Within rSCAN, TiO (P-62m) (+1.5% equibiaxial strain in (0001)) is found to have a DOS near E<sub>F</sub> (about ±0.2 eV) of 0.122 states/eV per atom, a strain energy per atom of 6.160 meV per atom and an average in-plane stress (tensile positive) of 6.583 GPa. CdIr2Ge2 (I4/mmm) was studied in HSE06 hybrid DFT, where its DOS near E<sub>F</sub> (about ±0.2 eV) equals 0.240 states/eV per atom, its stiffness matrix element C11 equals 207.6 GPa, its stiffness matrix element C12 equals 153.7 GPa, its stiffness matrix element C13 equals 111.4 GPa, its stiffness matrix element C33 equals 244.7 GPa and its stiffness matrix element C44 equals -1.08 GPa.